DFT results

gaseous InCl(OtBu) (name: (tert-butoxo)chloroindium) was studied in ωB97M-V//ωB97X-D3(BJ) (remark: not checked against measurements; the ion is at best metastable), where its adiabatic ionisation energy equals 7.39 eV.
Within r2SCAN + T-matrix and Boltzmann transport, a Si dopant on a Sb site in zinc blende GaSb in F-43m, no. 216 (q = -1, defect density 1×10²⁰ cm⁻³, without phonon-carrier scattering) (remark: this method missed its lab check on dopants that give free carriers) is found to have a mode-averaged phonon scattering rate at 0.5 THz due solely to defect-induced mass disorder of 0.032 ns⁻¹, a mode-averaged phonon scattering rate at 1 THz due solely to defect-induced mass disorder of 0.56 ns⁻¹, a mode-averaged phonon scattering rate at 1.5 THz due solely to defect-induced mass disorder of 5.3 ns⁻¹, a mode-averaged phonon scattering rate at 2 THz due solely to defect-induced mass disorder of 25 ns⁻¹ and a mode-averaged phonon scattering rate at 3 THz due solely to defect-induced mass disorder of 14 ns⁻¹.
Within ωB97M-V//ωB97X-D3(BJ), the gas-phase dissociation CuCl(NMe3)⁻ → CuCl⁻ + NMe3 (remark: not checked against measurements; the ion is at best metastable; a dipole-bound anion wouldn't show in this basis) is found to have a dissociation energy at 0 K of 0.09 eV.
A Rh interstitial defect in CoSi2 in Fm-3m, no. 225 was studied in PBEsol + defect scattering theory (remark: not checked against measurements), where its Δρ0/c in the dilute limit equals 5.97 μΩ cm per at.%.
Within B2GP-PLYP-D3(BJ)//ωB97X-D3(BJ), the gas-phase dissociative electron attachment e⁻ + nPrSH → nPr + SH⁻ (parent molecule: 1-propanethiol) (remark: not checked against measurements) is found to have a 0 K thermochemical limit for the reaction of 0.86 eV.
Substitutional Ga in alpha-Ge (lowest-energy configuration for each charge state) was studied in DFT-r2SCAN, where its isotropic elastic dipole in charge state -1 with the Fermi level at the VBM (positive for lattice expansion) equals 0.2 eV.
Within DFT-HSE06, O-vacancy defect near the interface of an amorphous Al2O3 film on amorphous In3GaZn2O8 (a-In3GaZn2O8 side, 5.2 Å from interface 2, local coordination 2 In + 2 Zn) (remark: one site in one model; shallow levels aren't counted; a lower structure may be missing) is found to have a stable charge state q for any EF in the a-In3GaZn2O8 gap of 2 e.
Within r2SCAN+rVV10, a freestanding ZrO2 membrane with (110) faces and 8 cation layers, derived from the polar oIII polymorph (Pca2_1) (polar c axis, 3 O adsorbed as peroxide per 37 Å² cell on each surface) (remark: not checked against measurements; rough) is found to have a triplet energy relative to the singlet of 3.3 eV.
The reaction O-H* + Ru(chd)(CO)3 → O-Ru(CO)3(chd·H)* (Ru(chd)(CO)3 = tricarbonyl(1,3-cyclohexadiene)ruthenium) on non-crystalline HfO2 with 6.7 surface OH groups per square nanometer (1.19 nm² of surface per supercell) was studied in r2SCAN+rVV10 (remark: includes a surface proton's move; one patch of a glass that a learned potential made), where its r(H–C) for the bond formed, product structure equals 1.10 Å and its r(Ru–O) for the bond formed, product structure equals 2.19 Å.
An O atom (bonded to 2 In and 1 Zn; 3.79 Å from the defect) at an O vacancy (charge 0; the missing O was bonded to 3 In and 1 Zn; nearest metals Zn at 1.9 Å, In at 2.1 Å, In at 2.2 Å, In at 2.7 Å and Zn at 3.3 Å) in amorphous In-Zn-O with In:Zn = 1:1 was studied in HSE06 on r2SCAN geometries (remark: such values missed their lab check; a learned potential made the glass; the structure isn't a minimum in HSE06; it may ionize in a larger cell; the sign means little, as η is near 1), where its ¹⁷O NMR quadrupolar coupling parameter C_Q equals 3.90 MHz.
Within ωB97M-V without VV10//ωB97X-D3(BJ), gaseous InBr (name: indium monobromide) is found to have a μ of 3.42 D.
the gas-phase reaction MnBr → Mn + Br was studied in ωB97M-V//PBE0-D3(BJ), where its bond strength as the dissociation enthalpy at T = 298 K equals 260.8 kJ mol⁻¹, its ΔrG (298 K, 1 bar) equals 236 kJ mol⁻¹, its ΔrG (500 K, 1 bar) equals 219 kJ mol⁻¹ and its ΔrG (700 K, 1 bar) equals 201 kJ mol⁻¹.
Within harmonic transition-state theory on optB88-vdW//rev-vdW-DF2, the reaction Ru(acac)2(CO)2* → Ru(acac)(CO)2* + acac* on Ru(0001) precovered with 7.5 H per nm² (1.59 nm² cell, acac: acetylacetonate) (remark: the same calculation in rev-vdW-DF2 missed its lab check on clean surfaces' barriers; the saddle is mainly another motion than the bond's breaking; may be too fast, as any rise to the separated fragments isn't counted) is found to have a log10 of the forward rate constant in s⁻¹ at 200 °C of 5.8, a log10 of the forward rate constant in s⁻¹ at 300 °C of 7.2 and a log10 of the forward rate constant in s⁻¹ at 400 °C of 8.1.
Within a collision-limit estimate on PBE0-D3(BJ), the gas-phase reaction NbCl → Nb + Cl (remark: not checked against measurements; spin-orbit coupling is treated only roughly) is found to have a log10(k∞,max/s⁻¹) at 200 °C of -32.7, a log10(k∞,max/s⁻¹) at 300 °C of -24.5 and a log10(k∞,max/s⁻¹) at 400 °C of -18.6.
a single Ru_ad on bare, dimerized Si(100) (buckled, p(2×2)) (reactive adsorption included) was studied in r2SCAN+rVV10 (remark: this method missed its lab check; it reacts with the surface, and a lower structure may well be missing), where its Eb = E_slab + E_atom − E_slab+atom equals 4.96 eV.
Within r2SCAN+rVV10//rev-vdW-DF2, the reaction HCl* + O* → OH* + Cl* on Co/Si-terminated CoSi(100) (remark: not checked against measurements; the energy of spin polarization is rev-vdW-DF2's; the slab's lower magnetic state isn't used) is found to have a reaction energy at infinite separation of the adsorbed species of -1.24 eV.
initially clean AlN(10-10) after adsorption of 4.3 F atoms per nm² (periodic surface cell, 0.93 nm² in area) was studied in r2SCAN+rVV10 (remark: a rebuilt layer, which a real surface needn't reach), where its change in the vacuum level from the unmodified surface, with potentials aligned deep in the slab equals 1.78 eV.
hydrogen interstitial (H_i) in a-In-Ga-Zn-O with In:Ga:Zn = 1:4:1 was studied in DFT-r2SCAN (remark: a learned potential made the glass; not checked against measurements), where its site-to-site standard deviation of the minimum single-hop proton migration barrier to another O, q = +1 equals 0.24 eV.
Within r2SCAN+rVV10//rev-vdW-DF2, the formation of C5H5* and SiCl* from cyclo[CH(SiCl)CHCHCHCH]* on PtSi(011) with Si termination (lattice constants b < a < c) (remark: not checked against measurements) is found to have a reaction energy at infinite separation of the adsorbed species of 0.42 eV.
Within detailed balance with unit sticking on rev-vdW-DF2, Al bearing 3 N(CH3)2 ligands, adsorbed on the mixed Al–Ni-terminated (110) facet of NiAl (remark: this method missed its lab check on binding energies) is found to have a log10 of the rate constant for desorption in s⁻¹ at 200 °C of -7.2, a log10 of the rate constant for desorption in s⁻¹ at 300 °C of -2.6 and a log10 of the rate constant for desorption in s⁻¹ at 400 °C of 0.6.
An Au interstitial defect in α-quartz SiO2 (charge +2, spin 1/2, about C2 symmetry, nucleus: Si with 4 O at 1.57 to 1.70 Å, 2.88 Å from the atom with the most spin, mean of 2 alike) was studied in r2SCAN on HSE06 geometries (remark: the isotropic part lacks core polarization), where its isotropic part of the ²⁹Si hyperfine tensor equals 6.31 MHz and its ²⁹Si dipolar hyperfine coupling T (A∥ = a_iso + 2T) equals 0.32 MHz.
A Ga atom (bonded to 4 O; 3.10 Å from the defect) at interstitial H (charge +1; as a hydroxyl; nearest metals Zn at 2.5 Å, Zn at 2.5 Å, In at 2.6 Å, Zn at 2.7 Å and In at 2.7 Å) in a-In–Ga–Zn–O with cation ratio In:Ga:Zn = 1:1:4 was studied in DFT-r2SCAN (remark: not checked against measurements; a learned potential made the glass; includes a lasting rearrangement of the glass; without the cell's charged background, about 0.2 eV higher per unit of positive charge; with the core hole its sign may differ), where its initial-state Ga 1s core-level binding energy shift relative to the Ga average in the defect-free film equals -0.22 eV and its Ga 1s BE shift (initial state only, same atom, defective minus pristine) equals -0.01 eV.
Within DFT-r2SCAN, Cl on O's site in MgO in Fm-3m (in its lowest form at each charge) (remark: not checked against measurements) is found to have an isotropic elastic dipole in charge state +1 with the Fermi level at the VBM (positive for lattice expansion) of 14.7 eV.
Within DFT-r2SCAN, t-ZrO2 (space group P42/nmc) with 6.25% Ge on cation sites and 1.56% uncompensated V_O per O site (stress-free, Zr30Ge2O63 SQS supercell, one configuration) (remark: the same calculation in r2SCAN+rVV10 missed its lab check) is found to have an average low-frequency dielectric constant at constant strain of 41.9, a smallest eigenvalue of the static εr tensor at zero strain change of 19.8, an intermediate principal value of the clamped static dielectric tensor of 49.6 and a maximum principal value of the clamped static dielectric tensor (constant strain) of 56.3.